Simulation summary

PBE run on W2NbAl9 (P-1) finished: density of states within about 0.4 eV of the Fermi level = 0.278 states/eV per atom
MACE-MPA-0 (machine-learned potential) run on tetragonal CuMnAs, +3% biaxial strain in the (001) plane finished: energy relative to the unstrained cell = 5.914 meV/atom, mean in-plane stress, positive in tension = 2.224 GPa
HSE06 run on cubic LaAlO₃ finished: theoretical smallest direct gap = 5.026 eV [observed: LaAlO3 (perovskite, R-3c): band gap = 5.6 eV]
PBE0@PBE run on In2AlGaN4 (P3m1), -1.6% uniaxial strain along [11-20] finished: theoretical band gap = 2.31 eV